DFT (r2SCAN) predicts that hexagonal Ti₃Si₂ in P6₃22 (remark: the magnetic order is undecided) has a site magnetic moment (max.) of 0.10 μ_B, a saturation magnetization of 0.01 T, an absolute spin polarisation at the Fermi level of 1 % and an energy of the lowest non-ferromagnetic order relative to the ferromagnetic state of 1 meV per magnetic atom.